amorphous InGaZnO4 with a low mass density of 5.24 g cm⁻³, O atom (bonded to 2 In and 1 Zn; 2.98 Å from the defect) at interstitial H (charge +1; as a hydroxyl; nearest metals Zn at 2.4 Å, Zn at 2.4 Å, In at 2.7 Å, In at 2.7 Å and In at 2.7 Å)
functional: HSE06 on r²SCAN geometries
remark: such values missed their lab check; a learned potential made the glass
electric quadrupole coupling constant C_Q of the O-17 nucleus: 5.36 MHz